## Au3Ge (Pm-3m)
r2SCAN+D3(BJ)+SOC results
N(E) within ~0.2 eV of E_F: 0.305 states/eV per atom

## Ru2Si (P-62m)
revTPSS results
N(E) within ~0.2 eV of E_F: 0.733 states/eV per atom